DFT results

The Ar_i defect in InAl7N8 (Cm) (chemically ordered alloy) was studied in hybrid DFT (HSE06) (remark: the carriers may be the host's own; a lower state may be missing; this method missed its lab check on levels), where its ZPL (e⁻ capture at q = +1) equals 2.52 eV, its reorganisation energy λ for electron capture by a centre of charge +1 equals 0.87 eV, its ⟨ħω⟩ (e⁻ capture, initial q = +1) equals 81 meV, its classical NMP barrier (e⁻ capture, initial charge state +1) equals 0.78 eV, its free-to-bound emission peak (radiative electron capture, initial q = +1) equals 1.65 eV and its luminescence band width at 300 K for capture of an electron by the defect with charge +1 equals 0.65 eV.
The As_i defect in beta-Si3N4 (P6_3/m) was studied in DD-RSH-CAM (remark: a lower state may be missing; this method missed its lab check on levels), where its E_ZPL (hole capture, initial charge 0) equals 3.48 eV, its reorganization energy for hole capture by the q = 0 defect equals 1.08 eV, its mean phonon energy of the q → q + 1 hole-capture transition with q = 0 equals 72 meV, its classical activation barrier to radiationless hole capture at a centre of charge 0 equals 1.33 eV, its PL peak position for radiative hole capture by the 0 charge state equals 2.40 eV and its emission FWHM at 300 K for hole capture in charge state 0 equals 0.70 eV.
Mo on Y's site in YAG (Y3Al5O12) (Ia-3d) was studied in r2SCAN with HSE06 band edges, where its E_ZPL (hole capture, initial charge 0) equals 4.03 eV, its reorganization energy for hole capture by the q = 0 defect equals 1.30 eV, its mean phonon energy of the q → q + 1 hole-capture transition with q = 0 equals 57 meV, its lower limit of the Huang-Rhys parameter for hole capture at q = 0 equals 23.0, its classical activation barrier to radiationless hole capture at a centre of charge 0 equals 1.43 eV and its emission FWHM at 300 K for hole capture in charge state 0 equals 0.72 eV.
Within DD-RSH-CAM, the Ni_i defect in corundum (Al2O3) (remark: a lower state may be missing; this method missed its lab check on levels) is found to have an E_ZPL (hole capture, initial charge +1) of 6.75 eV, a reorganization energy for hole capture by the q = +1 defect of 1.53 eV, a mean phonon energy of the q → q + 1 hole-capture transition with q = +1 of 87 meV, a lower limit of the Huang-Rhys parameter for hole capture at q = +1 of 17.6, a classical activation barrier to radiationless hole capture at a centre of charge +1 of 4.44 eV and a PL peak position for radiative hole capture by the +1 charge state of 5.22 eV.
The Cr_Si defect in zinc-blende GeSi was studied in DD-RSH-CAM (remark: may be too deep; this method missed its lab check on levels), where its E_ZPL (hole capture, initial charge -1) equals 0.61 eV.
The Se_O defect in HfO2 (Pca2_1) (lattice site of multiplicity 4 and Wyckoff letter a, bonded to 3 Hf and 1 O, bond lengths averaging 2.21 Å) was studied in r2SCAN with HSE06 band edges, where its ZPL (e⁻ capture at q = +2) equals 4.00 eV, its reorganisation energy λ for electron capture by a centre of charge +2 equals 2.49 eV, its ⟨ħω⟩ (e⁻ capture, initial q = +2) equals 48 meV, its lower limit of the Huang-Rhys parameter for electron capture at q = +2 equals 51.8, its classical NMP barrier (e⁻ capture, initial charge state +2) equals 0.23 eV and its luminescence band width at 300 K for capture of an electron by the defect with charge +2 equals 0.95 eV.
The Ag_Zn defect in ZnSe was studied in DD-RSH-CAM (remark: this method missed its lab check on levels), where its ZPL (e⁻ capture at q = 0) equals 2.39 eV, its reorganisation energy λ for electron capture by a centre of charge 0 equals 0.19 eV, its ⟨ħω⟩ (e⁻ capture, initial q = 0) equals 25 meV, its lower limit of the Huang-Rhys parameter for electron capture at q = 0 equals 7.7, its classical NMP barrier (e⁻ capture, initial charge state 0) equals 6.29 eV and its free-to-bound emission peak (radiative electron capture, initial q = 0) equals 2.20 eV.
The As_i defect in Ta3N5 (Cmcm) was studied in r2SCAN with HSE06 band edges (remark: a lower state may be missing), where its E_ZPL (hole capture, initial charge +1) equals 1.30 eV, its reorganization energy for hole capture by the q = +1 defect equals 0.60 eV, its mean phonon energy of the q → q + 1 hole-capture transition with q = +1 equals 52 meV, its lower limit of the Huang-Rhys parameter for hole capture at q = +1 equals 11.4, its classical activation barrier to radiationless hole capture at a centre of charge +1 equals 0.20 eV and its emission FWHM at 300 K for hole capture in charge state +1 equals 0.47 eV.
The Pd_Ti defect in rutile TiO2 (P4_2/mnm) was studied in DD-RSH-CAM (remark: a charge may not be stable), where its ZPL (e⁻ capture at q = 0) equals 2.06 eV, its reorganisation energy λ for electron capture by a centre of charge 0 equals 1.15 eV, its ⟨ħω⟩ (e⁻ capture, initial q = 0) equals 81 meV, its lower limit of the Huang-Rhys parameter for electron capture at q = 0 equals 14.2, its classical NMP barrier (e⁻ capture, initial charge state 0) equals 0.18 eV and its free-to-bound emission peak (radiative electron capture, initial q = 0) equals 0.91 eV.
Within hybrid DFT (HSE06), Si on Sn's site in α-SnO (P4/nmm) (remark: an unsure finite-size correction; a less sure level; a charge may not be stable; this method missed its lab check on levels) is found to have an E_ZPL (hole capture, initial charge +1) of 0.19 eV.
The Ta_Ge defect in cristobalite-like GeSe2 (I-42d) was studied in hybrid DFT (HSE06) (remark: this method missed its lab check on levels), where its ZPL (e⁻ capture at q = +1) equals 1.37 eV, its reorganisation energy λ for electron capture by a centre of charge +1 equals 0.17 eV, its ⟨ħω⟩ (e⁻ capture, initial q = +1) equals 28 meV, its lower limit of the Huang-Rhys parameter for electron capture at q = +1 equals 6.1, its classical NMP barrier (e⁻ capture, initial charge state +1) equals 2.12 eV and its free-to-bound emission peak (radiative electron capture, initial q = +1) equals 1.20 eV.
The Pb_Ga defect in ZnInGaO4 (R3m) was studied in DD-RSH-CAM (remark: a lower state may be missing; a charge may not be stable; this method missed its lab check on levels), where its E_ZPL (hole capture, initial charge 0) equals 3.75 eV, its reorganization energy for hole capture by the q = 0 defect equals 1.00 eV, its mean phonon energy of the q → q + 1 hole-capture transition with q = 0 equals 73 meV, its lower limit of the Huang-Rhys parameter for hole capture at q = 0 equals 13.8, its classical activation barrier to radiationless hole capture at a centre of charge 0 equals 1.88 eV and its PL peak position for radiative hole capture by the 0 charge state equals 2.74 eV.
The O_C defect in cubic diamond (C) was studied in DD-RSH-CAM, where its ZPL (e⁻ capture at q = +1) equals 3.41 eV, its reorganisation energy λ for electron capture by a centre of charge +1 equals 0.88 eV, its ⟨ħω⟩ (e⁻ capture, initial q = +1) equals 37 meV, its lower limit of the Huang-Rhys parameter for electron capture at q = +1 equals 24.1, its classical NMP barrier (e⁻ capture, initial charge state +1) equals 1.81 eV and its free-to-bound emission peak (radiative electron capture, initial q = +1) equals 2.53 eV.
Within DD-RSH-CAM, La on Ga's site in wurtzite GaN (P63mc) is found to have a ZPL (e⁻ capture at q = +1) of 3.17 eV, a reorganisation energy λ for electron capture by a centre of charge +1 of 0.68 eV, a ⟨ħω⟩ (e⁻ capture, initial q = +1) of 55 meV, a lower limit of the Huang-Rhys parameter for electron capture at q = +1 of 12.4, a classical NMP barrier (e⁻ capture, initial charge state +1) of 2.25 eV and a free-to-bound emission peak (radiative electron capture, initial q = +1) of 2.48 eV.
Within DD-RSH-CAM, the Al_Si defect in α-quartz SiO2 (remark: a lower state may be missing; this method missed its lab check on levels) is found to have a ZPL (e⁻ capture at q = 0) of 7.38 eV, a reorganisation energy λ for electron capture by a centre of charge 0 of 1.85 eV, a ⟨ħω⟩ (e⁻ capture, initial q = 0) of 92 meV, a lower limit of the Huang-Rhys parameter for electron capture at q = 0 of 20.0, a classical NMP barrier (e⁻ capture, initial charge state 0) of 4.15 eV and a free-to-bound emission peak (radiative electron capture, initial q = 0) of 5.54 eV.
Sb on Mo's site in 2H-MoTe2 (P63/mmc) was studied in r2SCAN+rVV10 with HSE06 band edges (remark: a charge may not be stable; this method missed its lab check on levels), where its ZPL (e⁻ capture at q = 0) equals 0.64 eV.
Ti on C's site in 3C-SiC (F-43m) was studied in r2SCAN with HSE06 band edges (remark: a lower state may be missing; this method missed its lab check on levels), where its E_ZPL (hole capture, initial charge +1) equals 1.78 eV, its reorganization energy for hole capture by the q = +1 defect equals 0.21 eV, its mean phonon energy of the q → q + 1 hole-capture transition with q = +1 equals 84 meV, its lower limit of the Huang-Rhys parameter for hole capture at q = +1 equals 2.5, its classical activation barrier to radiationless hole capture at a centre of charge +1 equals 3.01 eV and its emission FWHM at 300 K for hole capture in charge state +1 equals 0.32 eV.
Within hybrid DFT (HSE06), the Si_P defect in GaP (remark: not checked against measurements) is found to have a ZPL (e⁻ capture at q = 0) of 1.93 eV, a reorganisation energy λ for electron capture by a centre of charge 0 of 0.20 eV, a ⟨ħω⟩ (e⁻ capture, initial q = 0) of 37 meV, a lower limit of the Huang-Rhys parameter for electron capture at q = 0 of 5.3, a classical NMP barrier (e⁻ capture, initial charge state 0) of 3.83 eV and a free-to-bound emission peak (radiative electron capture, initial q = 0) of 1.74 eV.
Within hybrid DFT (HSE06), the C_i defect in In3AlAs4 (P-43m) (chemically ordered alloy) (remark: a lower state may be missing; this method missed its lab check on levels) is found to have an E_ZPL (hole capture, initial charge 0) of 0.78 eV and a reorganization energy for hole capture by the q = 0 defect of 0.58 eV.
Within r2SCAN with HSE06 band edges, the C_O defect in α-Ga2O3 is found to have an E_ZPL (hole capture, initial charge +2) of 2.45 eV, a reorganization energy for hole capture by the q = +2 defect of 1.12 eV, a mean phonon energy of the q → q + 1 hole-capture transition with q = +2 of 82 meV, a lower limit of the Huang-Rhys parameter for hole capture at q = +2 of 13.7, a classical activation barrier to radiationless hole capture at a centre of charge +2 of 0.40 eV and an emission FWHM at 300 K for hole capture in charge state +2 of 0.74 eV.
Within DD-RSH-CAM, Na on Sc's site in ScAl7N8 (Cm) (an ordered alloy) is found to have a ZPL (e⁻ capture at q = -1) of 3.27 eV, a reorganisation energy λ for electron capture by a centre of charge -1 of 0.80 eV, a ⟨ħω⟩ (e⁻ capture, initial q = -1) of 77 meV, a lower limit of the Huang-Rhys parameter for electron capture at q = -1 of 10.3, a classical NMP barrier (e⁻ capture, initial charge state -1) of 1.92 eV and a free-to-bound emission peak (radiative electron capture, initial q = -1) of 2.47 eV.
The Mo_Sn defect in rutile SnO2 was studied in r2SCAN with HSE06 band edges, where its E_ZPL (hole capture, initial charge +1) equals 1.45 eV, its reorganization energy for hole capture by the q = +1 defect equals 0.77 eV, its mean phonon energy of the q → q + 1 hole-capture transition with q = +1 equals 75 meV, its lower limit of the Huang-Rhys parameter for hole capture at q = +1 equals 10.2, its classical activation barrier to radiationless hole capture at a centre of charge +1 equals 0.15 eV and its emission FWHM at 300 K for hole capture in charge state +1 equals 0.60 eV.
The Fe_i defect in 3R-MoS2 (R3m) was studied in hybrid DFT (HSE06) (remark: a lower state may be missing; this method missed its lab check on levels), where its ZPL (e⁻ capture at q = +2) equals 0.94 eV, its reorganisation energy λ for electron capture by a centre of charge +2 equals 0.02 eV, its free-to-bound emission peak (radiative electron capture, initial q = +2) equals 0.92 eV and its luminescence band width at 300 K for capture of an electron by the defect with charge +2 equals 0.08 eV.
Re on Ge's site in alpha-GeTe (R3m) was studied in DD-RSH-CAM (remark: a charge may not be stable; this method missed its lab check on levels), where its ZPL (e⁻ capture at q = +1) equals 0.27 eV, its reorganisation energy λ for electron capture by a centre of charge +1 equals 0.08 eV, its free-to-bound emission peak (radiative electron capture, initial q = +1) equals 0.19 eV and its luminescence band width at 300 K for capture of an electron by the defect with charge +1 equals 0.16 eV.